Calculated properties

r2SCAN-D4//ωB97X-D3(BJ) run on the gas-phase dissociative electron attachment e⁻ + SiH3Ph → SiH2Ph + H⁻ (remark: not checked against measurements) finished: thermochemical reaction threshold ΔE(0 K) = 2.93 eV
r2SCAN-D4//PBE0-D3(BJ) run on the gas-phase reaction MoO2(tBu-amd)2 + NH3 → MoO2(NH2)(tBu-amd) + HtBu-amd, tBu-amd: N,N'-di-tert-butylacetamidinato (remark: not checked against measurements; the barrier from the reactants' complex may be much higher) finished: enthalpy of activation at 298 K (one step, relative to separated reactants) = 59.4 kJ/mol
r2SCAN run on indium gallium zinc oxide (InGaZnO4) (P2/m), substitutional Tc on the Ga site, cation-ordered structure, total magnetic moment 1 μB for q = +3 and 2 μB for q = +2 (remark: one charge would lose its carrier to a band; from an extrapolated curve; such barriers missed their lab check, and real ones can be far lower) finished: classical activation energy for electron capture at charge +3, from the CC diagram = 0.42 eV, Eb (Marcus), electron capture, q = +3 = 0.57 eV, Marcus barrier height for hole trapping at the defect with charge +2 = 0.33 eV
scalar-relativistic r2SCAN run on isolated neutral Zr–Os atom pair, Zr → Os (at rest), vs. E_lab, classical scattering on the repulsive part of V(r), lowest state found (remark: not checked against measurements) finished: Sn(E = 148 eV) = 305 eV Å², Sn(E = 444 eV) = 627 eV Å², Sn(E = 1480 eV) = 1240 eV Å², Sn(E = 4439 eV) = 2080 eV Å²
r2SCAN+rVV10 run on gaseous 2-dimethylaminoethanol (Hdmae), O atom (bonded to H and C), single molecule in vacuum finished: r(O-H) = 0.97 Å, r(O-C) = 1.41 Å
rev-vdW-DF2 run on surface reaction AlH(CH₃)₂Cl* + TiCl₃* → Ti(CH₃)Cl₃* + AlH(CH₃)Cl* on the Al-terminated γ-TiAl(110) surface (remark: this method missed its lab check; a bond is so stretched that an adsorbate may be little more than its pieces) finished: barrier height from the separately adsorbed reactants = 0.60 eV
HSE06 run on C dangling bond (backed by three Si, a C adatom over a second-layer C) with N in place of the C near the interface of SiO2 on the polar faces of 4H-SiC, 0.4 Å into a-SiO₂ from interface 1, SiO₂/4H-SiC(0001) (Si face) (remark: one site in one model) finished: net spin polarization N↑ − N↓ in charge state +1 = 1 Bohr magnetons, N–Si bond length, the shortest bond of the N atom, in charge state +1 = 1.811 Å, IAO charge of the N atom, charge state +1 = -0.75 e, Hirshfeld spin moment of the N atom carrying the most spin, charge state +1 = 0.71 Bohr magnetons
ωB97M-V//r2SCAN+rVV10 run on amorphous Al₂O₃ with 7.2 OH/nm², reaction Mo(CO)6 → Mo(CO)5* + CO at a full inhibitor layer of pivalic acid (bound by tBuCOOH + OH* → C5H9O2* + H2O; 3.6 per nm²), less one molecule per cell,, A = 1.11 nm² per cell (remark: not checked against measurements; one patch of a glass that a learned potential made; the slab has a lower form) finished: saddle-point energy relative to the isolated reactants = 1.10 eV, activation barrier relative to the adsorbed state = 1.66 eV, reaction energy from the separated reactants to the adsorbed products = 1.03 eV, E(separated products) − E(separated reactants) = 0.89 eV
HISS + transition-state theory with r2SCAN prefactors run on an O vacancy in amorphous In2O3, 180-atom sample no. 1 (remark: a learned potential made the glass; not checked against measurements; corrected for the glass's own relaxation; a lower path may be missing) finished: log D (base 10, D in cm²/s) for the +2 charge state at 100 °C = -13.9, log D (base 10, D in cm²/s) for the +2 charge state at 200 °C = -11.1, log D (base 10, D in cm²/s) for the +2 charge state at 300 °C = -9.4, log D (base 10, D in cm²/s) for the +2 charge state at 400 °C = -8.2
HSE06 ΔSCF on r2SCAN+rVV10 geometries run on dehydrated amorphous SiO₂ with strained, exposed Si sites and 1.4 free OH/nm², surface O atom (bonded to H and Si; donating an H bond to O; 0.8 Å below the adsorbate-free surface's top heavy atom) beside reacted tBuCOOH (split into C5H9O2 (on Si) and H (on O)), surface concentration Γ = 0.69 nm⁻² (remark: its lab check passed, but had no case like this; one small patch, and a learned potential made the glass; the surface is metastable, as it has a lower form; other products may be lower) finished: O 1s core-level binding energy (CLBE, from the surface's pre-adsorption vacuum level, aligned to one measured peak) = 537.99 eV, O 1s chemical shift referenced to the substrate's own O 1s line = -0.17 eV
RPBE + dilute-defect thermodynamics with r2SCAN vibrations run on Al₃Zr (zirconium trialuminide) (I4/mmm, no. 139), zirconium interstitial (Zrᵢ), D0_23 phase, most stable open-site configuration found, dumbbells excluded (remark: not checked against measurements) finished: log₁₀ of the thermal-equilibrium defect concentration per lattice site at 400 °C at exact stoichiometry = -25.3, log₁₀ of the thermal-equilibrium defect concentration per lattice site at 400 °C for an 0.2 at.% Al excess = -32.5, log₁₀ of the thermal-equilibrium defect concentration per lattice site at 400 °C for an 0.2 at.% Zr excess = -19.5
RPBE + defect scattering theory run on Nb (Im-3m), interstitial F finished: dρ_0/dc (c → 0) = 5.19 μΩ cm per at.%
PBEsol run on polar orthorhombic (Pca21) Hf0.5Zr0.5O2 with Ce on 6.25% of the cation sites, (001) film at +1% biaxial strain, one quasi-random Hf15Zr15Ce2O64 cell, single domain, axis 1 the long one and 3 along the polarization as counted from fluorite (remark: not checked against measurements) finished: elastic modulus C11 = 317 GPa, elastic modulus C22 = 369 GPa, elastic modulus C33 = 353 GPa, elastic modulus C23 = 121 GPa, elastic modulus C13 = 99 GPa, elastic modulus C12 = 119 GPa
PBEsol run on ScAl (Pm3̄m, no. 221), substitutional Al on the Sc sublattice paired with a single Sc vacancy (remark: the same calculation in r2SCAN missed its lab check on diffusion in compounds) finished: barrier height for migration = 1.65 eV, sum of defect formation energy and migration barrier, stoichiometric crystal at 300 °C = 3.18 eV, migration barrier relative to the lowest metastable state along the path = 1.46 eV
DD-RSH-CAM run on cubic boron nitride, substitutional carbon on the boron site (C_B) finished: minimum C–N interatomic distance in charge state -1 = 1.47 Å, C dopant offset from the lattice site at q = -1 = 0.67 Å
r2SCAN run on Mo-site Si at the commensurate tetragonal MoSi₂(110)/TiN(111) heterointerface, N-terminated on the TiN side, 1 antisite/0.71 nm², 4:9 surface-cell match, twist angle 0.1°, strain in TiN of 0.9% and 0.6% (remark: not checked against measurements; an idealized interface, with no sites tried inside the TiN; the fracture surfaces are metastable) finished: antisite segregation energy to the free MoSi₂ fracture surface relative to a substitutional site in bulk MoSi₂ (negative if bound) = -7.62 eV